At the ωB97M-V//r²SCAN+rVV10 level, the reaction O-H* + Ru(tmm)(CO)3 → O-Ru(CO)3(tmm·H)* (Ru(tmm)(CO)3 = tricarbonyl(trimethylenemethane)ruthenium) at a full inhibitor layer of trimethoxy(propyl)silane (bound by Si(nPr)(OMe)3 + H* → SiC5H13O2* + CH4O; 2.8 per nm²) on amorphous SiO2 with 4.1 OH per nm² (1.45 nm² cell) (remark: not checked against measurements; from a constrained structure, not a true saddle; one patch of a glass that a learned potential made; the slab has a lower form; the true top may be higher) shows a transition-state energy (relative to the separated reactants) of 1.61 eV, an activation barrier (from the adsorbed state) of 2.12 eV and a shift of the transition-state energy by the inhibitor (inhibited less uninhibited surface, each at its best site) of 1.48 eV.